At the DFT-r2SCAN level, cubic VPtSi (F-43m, no. 216) (remark: doubtful: it includes the strain energy of another functional's geometry) shows a formation enthalpy of -0.6 eV per atom.
At the DFT-PBE level, hexagonal WPb2 (P6222, no. 180) shows a formation enthalpy of 1.1 eV per atom.
At the SevenNet-0 (machine-learned potential) level, In3Al2BP6 (Cm) shows a formation enthalpy of -0.2 eV per atom.
At the DFT-PBE level, tetragonal V4FeSi (P4/mcc, no. 124) shows a formation enthalpy of -0.2 eV per atom.
At the DFT-PBEsol level, orthorhombic Na2O (Pnma, no. 62) (remark: doubtful: it includes the strain energy of another functional's geometry) shows a formation enthalpy of -1.2 eV per atom. As measured, Na2O (anti-fluorite, Fm-3m) has a formation enthalpy of -99.4 kcal/mol (298 K).
According to DFT-PBEsol, hexagonal TaC (P63mc, no. 186) has a formation enthalpy of 0.0 eV per atom. Measurements on TaC (Fm-3m) find a formation enthalpy of -146.5 kJ/mol (298 K).
At the DFT-r2SCAN level, tetragonal BaSrZrSnO6 (P42/mmc, no. 131) shows a formation enthalpy of -3.0 eV per atom.
According to DFT-PBEsol, tetragonal Sn2CdZnO4 (P4/mmm, no. 123) has a formation enthalpy of -0.9 eV per atom.
At the RPBE+D3 level, zinc blende GaP shows a formation enthalpy of -0.4 eV per atom. In experiments on GaP (F-43m), the formation enthalpy is -24 kcal/mol (298 K).
At the MACE-MPA-0 (machine-learned potential) level, Ta2Nb2MoC5 (R-3m) shows a formation enthalpy of -0.4 eV per atom.
At the DFT (LDA) level, orthorhombic ordered GaAs0.5Sb0.5 (Pmn21, no. 31) shows a formation enthalpy of -0.2 eV per atom.
According to PET-OMat-S+D3(BJ) (machine-learned potential), rhombohedral ordered Sc0.5Al0.5N (R-3m, no. 166) has a formation enthalpy of -1.7 eV per atom.